Calculated properties

LC-ωPBE-D3(BJ)/SMD//B3LYP-D4 gives the reaction of SiH₃-Cl with F⁻ in water that breaks the Si–Cl bond (with 3 extra explicit water molecules and 1 M etchant, via an associative route) (remark: this method missed its lab check; rough, as its top isn't a saddle) a maximum Gibbs energy rise from the reactants or any minimum to a later transition state at 25 °C of 31.2 kJ/mol and a log₁₀(k_TST/s⁻¹) per bond (25 °C, [etchant] = 1 M) of 7.3.
r²SCAN-D4/SMD//B3LYP-D4 predicts that the breaking of the Mo-O bond in a cluster model of MoO₃, MoO₂(OH)-OMoO₂OH, on reaction with HF in the aqueous phase (3 extra explicit H2O, [etchant] = 1 M, incoming ligand coordinates to the metal first) (remark: this method missed its lab check; the metal has fewer neighbors than in many solids, so may react far more easily than its film; the metal may hold too few waters; ωB97M-V's barriers on metals are below measured ones; forms with a further bridge, which can be much lower, were left out) has a maximum Gibbs energy rise from the reactants or any minimum to a later transition state at 25 °C of 45.6 kJ/mol and a log₁₀(k_TST/s⁻¹) per bond (25 °C, [etchant] = 1 M) of 4.8.
PBE0-D3(BJ)/SMD//B3LYP-D4 gives the aqueous cleavage of the In-O bond of In(OH)2(H2O)-OZn(OH)(H2O)2 (a cluster model of an oxide of In, Ga, Zn or Sn, such as IGZO or ITO) by acid hydrolysis with H3O⁺ (3 further explicit waters, etchant at 1 mol/L, hydrolysis) (remark: this method missed its lab check; the metal has fewer neighbors than in many solids, so may react far more easily than its film; the metal may hold too few waters; ωB97M-V's barriers on metals are below measured ones; forms with a further bridge, which can be much lower, were left out) a maximum Gibbs energy rise from the reactants or any minimum to a later transition state at 25 °C of 43.0 kJ/mol and a log₁₀(k_TST/s⁻¹) per bond (25 °C, [etchant] = 1 M) of 5.3.
ωB97M-V/C-PCM//B3LYP-D4 predicts that the oxidation of the Si–Si bond in the silicon cluster model Si(SiH₃)₂(OH)–SiH₃ by aqueous peracetic acid (+3 explicit H2O, 1 M etchant, 1-step oxidation, alternative to the lowest route found) (remark: this method missed its lab check) has a maximum Gibbs energy rise from the reactants or any minimum to a later transition state at 25 °C of 109.3 kJ/mol.
ωB97M-V/SMD//B3LYP-D4 predicts that the oxidative attack of H₂O₂ together with HCl on the Si–Si bond of the silicon model cluster Si(SiH₃)(OH)₂-SiH₃ in water (3 extra explicit H2O, preassociated etchant at 1 mol/L, multistep oxidation) (remark: this method missed its lab check) has a maximum Gibbs energy rise from the reactants or any minimum to a later transition state at 25 °C of 89.1 kJ/mol and a log10(k_Eyring/s⁻¹) per bond at 25 °C with 1 mol/L pre-associated etchant of -2.8.
r²SCAN-D4/SMD//B3LYP-D4 predicts that the cleavage of the Si–C bond in Si(OH)₂F-CH₂SiH₃ (model cluster for SiC or SiCO) by aqueous F⁻ (with 3 extra explicit water molecules and 1 M etchant, via an associative route) (remark: this method missed its lab check) has a maximum Gibbs energy rise from the reactants or any minimum to a later transition state at 25 °C of 130.6 kJ/mol and a log₁₀(k_TST/s⁻¹) per bond (25 °C, [etchant] = 1 M) of -10.1.
PBE0-D3(BJ)/SMD//B3LYP-D4 gives Si-H bond oxidation by H₂O₂ in aqueous solution (Si cluster model Si(SiH₃)₂(OH)-H) (microsolvated by 3 additional H2O, c(etchant) = 1 mol/L, oxidation in multiple steps) (remark: this method missed its lab check) a maximum Gibbs energy rise from the reactants or any minimum to a later transition state at 25 °C of 109.1 kJ/mol and a log₁₀(k_TST/s⁻¹) per bond (25 °C, [etchant] = 1 M) of -6.3.
r²SCAN-D4/SMD//B3LYP-D4 predicts that the aqueous cleavage of the Si-N bond of Si(CH3)(NH2)2-NHSiH3 (a cluster model of SiCN) by H3PO4 (3 further explicit waters, etchant at 1 mol/L, associative path) (remark: this method missed its lab check; probably overstates the barrier, as another protonated group would leave first; ωB97M-V's Si-N barriers are far below those from measured etch rates) has a maximum Gibbs energy rise from the reactants or any minimum to a later transition state at 25 °C of 46.7 kJ/mol and a log₁₀(k_TST/s⁻¹) per bond (25 °C, [etchant] = 1 M) of 4.6.